When the gas-phase reaction cyclo[CHCHCHCHCHCHCHCH] → cyclo[CCHCHCCHCHCHCH] + H2 is calculated with transition-state theory on CCSD(T)//PBE0-D3(BJ) with Lindemann falloff (remark: the same calculation in ωB97M-V missed its lab check on main-group rates), the log10 of the rate coefficient in s⁻¹ at 300 °C with N2 as bath gas at 100 Pa is -28.5.